Computed values

Calculations on MgBe₂Ti₄N₆ [R3m] with r2SCAN meta-GGA yield a magnetic moment per atom of 0.00 Bohr magnetons per atom.
Calculations on Al₂Ge₄O₁₁ [P-1] with r2SCAN+D4 yield a magnetic moment per atom of 0.00 Bohr magnetons per atom.
Calculations on SiSe2 [I-4] with r2SCAN meta-GGA yield a magnetic moment per atom of 0.00 Bohr magnetons per atom.
Calculations on Ba₄YBi₂TaO₁₂ [P2/m] with r2SCAN meta-GGA yield a magnetic moment per atom of 0.00 Bohr magnetons per atom.
Calculations on La₄IrO₇ [C2/m] with r2SCAN meta-GGA (remark: the magnetic order is undecided) yield a magnetic moment per atom of 0.03 Bohr magnetons per atom.
Calculations on CaScHg₂ [Fm-3m] with r2SCAN meta-GGA yield a magnetic moment per atom of 0.00 Bohr magnetons per atom.
Calculations on Li₃TaMo₂Os₂Ir₄ [P-3m1] with r2SCAN+rVV10 yield a magnetic moment per atom of 0.00 Bohr magnetons per atom.
Calculations on CuBO₂ [R-3m] with r2SCANh yield a magnetic moment per atom of 0.00 Bohr magnetons per atom.
Calculations on BiSbPo [P3m1] with r2SCAN+rVV10 yield a magnetic moment per atom of 0.00 Bohr magnetons per atom.
Calculations on Pb2Cu2Sn2Se3S2 [C2/m] with r2SCAN meta-GGA yield a magnetic moment per atom of 0.00 Bohr magnetons per atom.
With r2SCAN meta-GGA, we obtain for YGa [Cmcm] a magnetic moment per atom of 0.13 Bohr magnetons per atom.
With r2SCAN meta-GGA, we obtain for PtB [P-3m1] a magnetic moment per atom of 0.00 Bohr magnetons per atom.
With r2SCAN meta-GGA, we obtain for MgZnO₂ [P4/nmm] a magnetic moment per atom of 0.00 Bohr magnetons per atom.
With r2SCAN+U, we obtain for Ba2CuO3 [Cmcm] a magnetic moment per atom of 0.00 Bohr magnetons per atom.
Calculations on Sc3ZrC3N [Pm-3m] with r2SCAN meta-GGA yield a magnetic moment per atom of 0.00 Bohr magnetons per atom.
Calculations on BaAgScTe₃ [Cmcm] with r2SCAN meta-GGA yield a magnetic moment per atom of 0.00 Bohr magnetons per atom.
Calculations on NH₄GaSiO₄ [Pna2₁] with r2SCAN meta-GGA yield a magnetic moment per atom of 0.00 Bohr magnetons per atom.
Calculations on Y₄BS₃ [I4/mmm] with GGA-PBEsol yield a magnetic moment per atom of 0.00 Bohr magnetons per atom.
Calculations on Ba₃ScSbTeS₃ [P-3] with r2SCAN+rVV10 yield a magnetic moment per atom of 0.00 Bohr magnetons per atom.
Calculations on K₂Na₂HgSb₂ [P4₂/mbc] with r2SCAN meta-GGA yield a magnetic moment per atom of 0.00 Bohr magnetons per atom.
With r2SCANh, we obtain for Cs₂MgCdAu₂Te₄ [C222] a magnetic moment per atom of 0.00 Bohr magnetons per atom.
With r2SCAN meta-GGA, we obtain for Li₃AuZnGaAs₃ [C222₁] a magnetic moment per atom of 0.00 Bohr magnetons per atom.
With r2SCAN meta-GGA, we obtain for Zr₆NbN₈ [P4₃32] a magnetic moment per atom of 0.00 Bohr magnetons per atom.
Calculations on CuGa2AsS2 [I-4m2] with r2SCAN meta-GGA yield a magnetic moment per atom of 0.00 Bohr magnetons per atom.
With r2SCAN+rVV10, we obtain for Mg2Hf2Te4IBr3 [P3m1] a magnetic moment per atom of 0.00 Bohr magnetons per atom.
With r2SCAN meta-GGA, we obtain for GaSnSbO₆ [P4₂nm] a magnetic moment per atom of 0.00 Bohr magnetons per atom.
Calculations on Li₂SiO₃ [Cmc2₁] with r2SCAN meta-GGA yield a magnetic moment per atom of 0.00 Bohr magnetons per atom.
With r2SCAN meta-GGA, we obtain for Li2Y4Sc2N7 [R-3m] a magnetic moment per atom of 0.00 Bohr magnetons per atom.
With vdW-DF3-opt2, we obtain for Ba₃Pt₄Al₂ [P-62m] a magnetic moment per atom of 0.00 Bohr magnetons per atom.
Calculations on CsYCoS3 [Cmcm] with r2SCAN+rVV10 yield a magnetic moment per atom of 0.00 Bohr magnetons per atom.
Calculations on LaBe₂B₃O₈ [Cc] with r2SCAN+rVV10 yield a magnetic moment per atom of 0.00 Bohr magnetons per atom.
With r2SCAN meta-GGA, we obtain for CoRh₃O₆ [R3] (remark: the magnetic order is undecided) a magnetic moment per atom of 0.00 Bohr magnetons per atom.